Al1 Fe1 Zn1 (space group Fmm2) by PBEsol -> volumetric mass density 6.628 g/cm^3, average nearest-neighbor distance 2.446 Å, average nearest-neighbor distance around Zn (CN = 14) 2.710 Å